Simulation summary

BEEF-vdW predicts that Ba3CaLa2N4 (Pm) (under 3 GPa pressure) has a DOS within ~0.2 eV of E_F of 0.341 states/eV per atom. SevenNet-l3i5 (machine-learned potential) predicts that BaCo2Ga5 (Immm) has a Hill-averaged shear modulus G_H of 23.40 GPa, a Young's modulus (Voigt–Reuss–Hill average) of 61.65 GPa, a ν (Hill average) of 0.317, a longitudinal wave speed c_L in a polycrystal of 3.610 km s⁻¹, a speed of sound (shear waves, polycrystal) of 1.867 km s⁻¹ and a Debye temperature (elastic) of 234.6 K. HSE06 hybrid DFT gives Ir7Pd2 (P-31m) a calculated band-gap energy of 0.00 eV. r2SCAN meta-GGA gives VNi3 (P6_3/mmc) a DOS within ~0.2 eV of E_F of 0.813 states/eV per atom.